Calculated properties

## Mn-Ni compound MnNi<sub>7</sub> (space group Fm-3m), Ti dopant on a Mn site (Ti<sub>Mn</sub>), 1 in 4
r2SCAN meta-GGA results
substitution energy E<sub>sub</sub>: -0.49 eV

## PtSSe (space group R-3m), Rh dopant on a Pt site (Rh<sub>Pt</sub>), 1 in 8
r2SCAN+D3(BJ) results
substitution energy E<sub>sub</sub>: -0.17 eV

## cadmium mercury oxide Cd<sub>2</sub>HgO<sub>3</sub> (space group Imm2)
DFT-LDA results
K<sub>0</sub>: 111 GPa

## zirconium titanium hydride ZrTi<sub>2</sub>H<sub>4</sub> (space group Fd-3m)
HSE06 hybrid DFT results
computed occupied-unoccupied gap: 0.076 eV

## lead selenide PbSe (space group P6<sub>3</sub>/mmc)
HSE06 hybrid DFT results
computed band gap E<sub>g</sub>: 0.16 eV
measured: PbSe (cubic, Fm-3m): band gap = 0.28 eV

## Cs<sub>5</sub>Nb<sub>2</sub>S<sub>4</sub>Cl<sub>9</sub> (space group Immm), Mo dopant on a Nb site (Mo<sub>Nb</sub>), 1 in 4
HSE06 hybrid DFT results
a-axis lattice constant: 7.406 Å
b-axis lattice constant: 10.57 Å
lattice parameter c: 16.45 Å
average nearest-neighbor distance at the 9-coordinate dopant site: 2.562 Å
relative change in volume per atom: -0.319 %

## cadmium sulfide CdS (space group Pmmn), (010) facet, 12.7 Å film
r2SCAN meta-GGA results
γ<sub>surf</sub>: 0.30 J m-2

## InAl<sub>2</sub>P<sub>2</sub>As, (100) slab, about 8 Å thick (on the ordered crystal's own axes), with Sb for the outermost As
HSE06 hybrid DFT results
computed smallest valence-to-conduction band gap at the same k-point: 1.834 eV

## TaVB4 (space group P6/mmm), (11-20) surface, 7.6 Å film
DFT (PBEsol) results
electronic DOS in a window of about ±0.2 eV centered on the Fermi energy: 0.317 states/eV per atom

## Rh-Ni-Pt compound RhNi<sub>2</sub>Pt<sub>2</sub> (space group C2/m)
MVS results
spin polarisation near the Fermi level: -63.78 %
maximum spin magnetic moment on a single atom: 1.037 Bohr magnetons

## cadmium vanadium oxide CdVO<sub>3</sub> (space group Pnma), (100) facet, 14.3 Å film
r2SCAN+D3(BJ) results
maximum spin magnetic moment on a single atom: 0.786 Bohr magnetons

## Cd4ZnHgS6 (space group Cm)
HSE12 results
remark: doubtful: it includes the strain energy of another functional's geometry
ΔE<sub>mix</sub> vs. Imm2 Cd<sub>2</sub>HgS<sub>3</sub> and Imm2 Cd<sub>2</sub>ZnS<sub>3</sub>: 2.192 meV per atom